DFT results

Calculations on B4 magnesium monosulfide with DD-r²SCANH yield a computed VBM–CBM gap of 5.70 eV.
Calculations on calcium dioxide in #15 with DFT (r2SCAN) yield a mean linear thermal expansion coefficient at 300 K within the full quasi-harmonic approximation (r2SCAN) of 14.1 10⁻⁶/K, a fraction of the positive contribution to thermal expansion canceled by modes with negative Grüneisen parameters at 300 K (r2SCAN) of 0.00 % and an absolute deviation of the average CLTE at 300 K from 17 × 10⁻⁶/K, calculated with r²SCAN of 3.8 10⁻⁶/K.
Calculations on the (101) facet of Cu4Zr5 in #139 with DFT (r2SCAN) yield a surface formation energy of 1.95 J/m2.
With DFT (r2SCAN), we obtain for Ba3PdSc2O7 in P4/mmm a ΔHf of -2.90 eV/atom.
With Boltzmann equation in r²SCAN, we obtain for PdHfGe in #216 (temperature: 300) an isotropic average of the lattice thermal conductivity at 300 K at the r2SCAN level of 18.8 W m⁻¹ K⁻¹, a lattice thermal conductivity along the least conductive direction at 300 K (BTE, r2SCAN) of 18.76 W m⁻¹ K⁻¹, a max-to-min anisotropy ratio of the phonon thermal conductivity at 300 K from r²SCAN BTE calculations of 1.00, a r2SCAN Boltzmann-equation mean phonon linewidth relative to frequency at 300 K of 0.50 % and a coherence fraction κC/(κP + κC) at 300 K from r2SCAN BTE calculations of 1.00 %.
Calculations on LiY4N4 in I4/mmm with DFT (r2SCAN) yield a mass density of 5.10 g/cc, an E_hull (compound itself excluded from the hull) of 83 meV/atom, a cohesion energy of 5.79 eV/atom and a DOS at EF of 0.09 per eV per atom.
With DFT (PBEsol), we obtain for Nb3GaLi2O10 in #119 a ΔHf of -2.38 eV/atom.
With DFT (r2SCAN), we obtain for the (100) facet of NbTa3Ti4Gd4Ca4O28 in #10 a surface formation energy of 1.23 J/m2.
With the bands' velocities (r²SCAN, with PBEsol's spin-orbit correction), we obtain for MnTa in #221 (spin-orbit: if heavy) a r²SCAN intraband plasma frequency with spin-orbit coupling correction, if any of 4.36 eV.
Calculations on TiHfTl4O6 in #38 with DFT (r2SCAN) yield a computed Kane energy at the minimum direct band gap of 0.01 eV.
Calculations on HgMg17Si9 in #157 with DFT (r2SCAN) yield a net magnetic moment μ of 0.00 Bohr magnetons per atom.
With HSE06+D3, we obtain for Cu2AgPSe4 in #121 a V/N of 20.9 A^3/atom.
With r²SCAN, harmonic, we obtain for Cu3Ni in #221 a r2SCAN rms vibrational amplitude of Ni per Cartesian direction at 298 K of 0.074 angstrom.
With r²SCAN+rVV10, we obtain for TaHf10CoBa12O36 in #160 a ΔHf of -3.57 eV/atom.
With DFT (r2SCAN), we obtain for copper(II) sulphide in #166 a net magnetic moment μ of 0.00 Bohr magnetons per atom.
With r²SCAN+rVV10, we obtain for AgLaPb4Se6 in #141 a net magnetic moment μ of 0.00 Bohr magnetons per atom.